Simulation summary

Task: estimate the RPBE result for diffusion of interstitial N in cubic Ni (space group Fm-3m, cubic) (FM state, at the energy maximum along the 3D migration path, N 4-fold coordinated to Ni).
Answer: nearest N–Ni separation 1.74 angstrom, N offset from the nearest ideal Ni position 1.46 angstrom and N jump distance 1.53 angstrom